[PBEsol] Ta₄Al₅ in I4/mmm, Zn_Al (next to 8 Al and 4 Ta), site fraction 1/15: substitution energy E_sub = 0.08 eV
[HISS+SOC] Rb₂AuCuTe₂ in C2/m: calculated minimum direct band gap = 2.354 eV